First-principles data

| formula | system | functional | remark | isotropic ²⁹Si hyperfine parameter A_iso [MHz] | ²⁹Si anisotropic hyperfine parameter b (with A∥ = a + 2b) [MHz] |
|---|---|---|---|---|---|
| 4H-SiC | F on the C site neighboring vanadium on the Si site, 4H polytype, charge 0, spin 1, on the hexagonal site of Si and the quasi-cubic site of C, about Cs symmetry, nucleus: Si with 4 C at 1.87 to 1.90 Å, 3.16 Å from the atom with the most spin, mean of 2 alike | HSE06 | the isotropic part lacks core polarization | -8.71 | -0.68 |